First-principles data

We ran DFT-HSE06 on ordered Cd0.75Zn0.25S0.75Te0.25 (space group Pm) (-1% biaxial strain parallel to (010)) and found that its volume per atom is 26 A^3/atom.